First-principles data

## polar orthorhombic ZrO2 (space group 29) with cation-site Al at 6.25% and compensating O vacancies on 1.56% of the O sublattice, (001) film at -1% biaxial strain, one quasi-random Zr30Al2O63 cell
r2SCAN+rVV10 results
effective coordination number around Al: 5.0
mean bond length around Al: 1.899 Å
effective coordination number around Zr: 6.6
mean bond length around Zr: 2.132 Å
effective coordination number around O: 3.3
mean bond length around O: 2.114 Å